Calculated properties

amorphous Si52K30Na10B8 oxide was studied in r²SCAN with HSE06's shift (remark: a learned potential made the glass), where its computed Tauc gap energy E_T equals 5.82 eV and its n (λ = 633 nm) equals 1.474.